* Pt8Mn2Ti in C2/m, #12: r²SCAN N(EF) 0.73 per eV per atom